Computed values

At the AM05 level, BeSb₂ (space group C2/c) shows a computed HOMO-LUMO energy gap ΔEHL of 0.154 eV.
According to DFT-PBEsol, Lu₄PtCd (space group F4̄3m) has a computed HOMO-LUMO energy gap ΔEHL of 0.000 eV.
According to DFT-PBEsol, In₅AlN₅As (space group P3m1) has a computed HOMO-LUMO energy gap ΔEHL of 0.000 eV.
According to DFT-PBEsol, As substituting for S (site 3 of 3) in Cu2HgSnS4 (space group Pmn21) (6.25% As) has a computed HOMO-LUMO energy gap ΔEHL of 0.000 eV.
At the BEEF-vdW level, Hg₆ZnSe₃Te₄ (space group Cm) shows a computed HOMO-LUMO energy gap ΔEHL of 0.000 eV.
At the r²SCAN+D3(BJ) level, Hg₃Zn₂Te₅ (space group Cm) shows a computed HOMO-LUMO energy gap ΔEHL of 0.193 eV.
At the DD-PBE0 level, a neutral Bi vacancy in LaBiO3 (space group P21/c) (40-atom cell) shows a computed HOMO-LUMO energy gap ΔEHL of 1.481 eV, a total spin magnetic moment of the cell of 1 μB and a largest atomic spin magnetic moment of 0.223 μB.
At the DFT-HSE06 level, V substituting for Bi in Ba2BiTaO6 (space group R-3) (1 in 4) shows a computed HOMO-LUMO energy gap ΔEHL of 2.126 eV, a total spin magnetic moment of the cell of 2 μB and a largest atomic spin magnetic moment of 1.735 μB.